First-principles data

Crystal & System & Theory & Remark & Reaction energy for filling the oxygen vacancy with ½N$_{2}$ (charge state 0 → -1, Fermi level at the CBM, negative if favorable) [eV] \\
\hline
N on O's site in amorphous InGaZnO4 of low density (4.75 g/cm³) & at an O site originally bonded to Ga at 1.84 Å, Ga at 2.02 Å, In at 2.25 Å, Zn at 2.35 Å & HSE06 (relaxed in HSE06) & a learned potential made the glass; not checked against measurements, and a related check on crystals missed; one site in one model & -0.38 \\